DFT results

The band of the bend of OH bonded to Hf and Si (mixed with the Si-O stretch of O bonded to Hf and Si; the higher in wavenumber of 2 such; one mode per cell) at the reacting site before the step O-H* + (O)2HfCl2* → (O)3HfCl* + HCl (earlier: HfCl4 binds at O-H and loses Cl as HCl, then the grafted group loses Cl as HCl to another O-H) on a-SiO$_2$ terminated by OH at an areal density of 4.1 nm⁻² (1.5 nm² cell) was studied in rev-vdW-DF2 (remark: not checked against measurements; one small patch, and a learned potential made the glass), where its IR intensity per cell with the field normal to the surface equals 67 km/mol.
The band of the antisymmetric Si-O stretch of O bonded to two Si (one mode per cell) at the reacting site after the step O-H* + SiMe3(NMe2) → O-SiMe3* + HNMe2 on Si(100)-(2×1) with 0.5 ML OH and 0.5 ML H (one of each on every dimer, OH all on one side of the row) (1.2 nm² cell) was studied in DFT-PBEsol (remark: not checked against measurements; the product may have lower forms; rough, from few k-points), where its total in-plane IR intensity per cell (both components added) equals 140 km/mol.
Within DFT-PBEsol, the band of the rock of CH3 bonded to C (mixed with the rock of CH2 bonded to C and N; the 4th highest in wavenumber of 4 such; one mode per cell) at the reacting site after the step Hf(NEtMe)4 → Hf(NEtMe)3* + NEtMe* on bare β-Si3N4(0001) (1.5 nm² cell) (remark: not checked against measurements; the product may have lower forms; rough, from few k-points) is found to have a total in-plane IR intensity per cell (both components added) of 1.7 km/mol.